Simulation summary

PBEsol on HSE06 geometries gives Rh_Zr in m-zirconia (charge 0, spin 1/2, about C1 symmetry, nucleus: Zr with 7 O at 2.06 to 2.28 Å, 3.41 Å from the atom with the most spin) (remark: hardly checked against measurements for such a metal; the isotropic part is numerically unsure by about 3 MHz; the isotropic part lacks core polarization) an isotropic ⁹¹Zr HFCC of -7.33 MHz.